First-principles data

Task: estimate the GW (G₀W₀@PBEsol) result for Ag2B2SeS3 [P1].
Answer: calculated band gap E_g 2.37 eV

Task: estimate the DFT (r2SCAN) result for RbAg3Se2 [P-3m1].
Answer: frequency of the lowest Γ-point optical mode (negative values denote imaginary frequencies) 42.59 1/cm, average lattice thermal conductivity at room temperature 0.611 W/(m·K), lattice contribution to the thermal conductivity normal to the c axis at room temperature 0.771 W/(m·K), lattice thermal conductivity parallel to c (300 K) 0.291 W/(m·K) and lattice thermal conductivity (κ_xx + κ_yy + κ_zz)/3 at room temperature with one isotope per element 0.612 W/(m·K)

Task: estimate the r2SCAN-L result for Ga4AlN4As [I-4m2].
Answer: volume 13.1 A^3/atom

Task: estimate the DFT (r2SCAN) result for MgCd2S3 [Immm] (under +3% shear between [010] and [001]).
Answer: frequency of the lowest Γ-point optical mode (negative values denote imaginary frequencies) 82.39 1/cm, average lattice thermal conductivity at room temperature 2.698 W/(m·K) and lattice thermal conductivity (κ_xx + κ_yy + κ_zz)/3 at room temperature with one isotope per element 2.709 W/(m·K)

Task: estimate the vdW-DF2 result for Cu2SnBr6 [R-3] (at 2 GPa) (remark: without LO-TO splitting).
Answer: highest-frequency Γ mode without LO–TO splitting 191 1/cm

Task: estimate the r2SCAN+rVV10 result for TiMo7 [P4/mmm] ((001) biaxial strain, ε = -3%).
Answer: DOS within ~0.2 eV of E_F 0.486 states/eV per atom, strain energy 47.76 meV/atom and average in-plane stress (σ_xx + σ_yy)/2 (tensile > 0) -17.22 GPa

Task: estimate the DFT-PBEsol result for NbVPt8 [Cmmm].
Answer: frequency of the lowest Γ-point optical mode (negative values denote imaginary frequencies) 62.05 1/cm

Task: estimate the rigid-ion Morse (force field) result for Mg3Zn2O5 [C2/m] ((010) biaxial strain, ε = +0.75%) (remark: without LO-TO splitting).
Answer: highest-frequency Γ mode without LO–TO splitting 655 1/cm